Simulation summary

LAK with a full core hole on r2SCAN geometries gives an O atom (neighbours In at 2.14 Å (which has 6 O), In at 2.19 Å (6 O), In at 2.19 Å (6 O), In at 2.35 Å (6 O)) in In-Ga-O in the amorphous phase (In:Ga at. ratio 3:1) (melt-quench model no. 4, without defects, 1 eV smearing, energy calibration from the experimental ZnO peak position) (remark: not checked against measurements; a learned potential made the glass) a peak absorption cross section at the oxygen K edge (1st peak out of 3) of 1.03 Mb, a peak absorption cross section at the oxygen K edge (2nd peak out of 3) of 0.73 Mb and an oxygen K-edge X-ray absorption cross section at peak 3 of 3 of 0.85 Mb.
r2SCAN ΔSCF on r2SCAN+rVV10 geometries gives an O atom (in a molecule with no bond to the surface; bonded to C and Si; accepting an H bond from O; one of 4 alike) of intact adsorbed Si(OEt)4 on silanol-terminated SiO2 (α-cristobalite, (101) face) with 4.9 single ≡Si–OH sites per nm² (adsorbed at a surface density of 0.61 × 10¹⁴ per cm²) (remark: its lab check passed, but had no case like this) an O 1s core-electron binding energy (CEBE) from the adsorbate-free substrate's vacuum level on a scale anchored to one measured line of 538.30 eV, an O 1s binding energy shift relative to the substrate peak of 0.33 eV, an initial-state component of the O 1s binding energy shift with respect to the substrate line of 0.37 eV and a final-state component of the O 1s CLS (referenced to the substrate line) of -0.04 eV.
LAK on r2SCAN geometries predicts that an O atom (bonded to 1 In, 1 Ga and 2 Zn; 3.98 Å from the defect) at interstitial H (charge -1; as H on metal; nearest metals Zn at 1.7 Å, Zn at 1.7 Å, Ga at 2.2 Å, In at 2.8 Å and In at 3.0 Å) in amorphous InGaZnO4 (remark: such values missed their lab check; a learned potential made the glass; usually not the lowest form at this charge) has a ¹⁷O quadrupole coupling constant (C_Q) of 3.15 MHz.
ωB97M-V//ωB97X-D3(BJ) predicts that gaseous MgMeCl (name: chloro(methyl)magnesium) has a Mg 3s contribution to the orbital occupied by the extra electron at the optimized anion geometry of 52 %, a C 2p contribution to the orbital occupied by the extra electron at the optimized anion geometry of 8 %, a C 2s contribution to the orbital occupied by the extra electron at the optimized anion geometry of 4 %, a fraction of the excess-electron orbital not spanned by the occupied free-atom shells at the anion equilibrium geometry of 31 % and an excess-electron orbital RMS radius (optimised anion) of 2.7 angstrom.